Simulation summary

When the (100) surface of Li3Cl2I [I4/mmm] (7.8 Å film) is calculated with HSE, the calculated VBM–CBM gap is 4.2 eV.
We ran GGA-PBEsol on the (11-20) surface plane of indium aluminum antimonide In2AlSb3 [P3m1, No. 156] (film thickness 6.8 Å) (remark: doubtful: the gap is so narrow that the bands may be crossed or inverted) and found that its calculated VBM–CBM gap is 0.1 eV.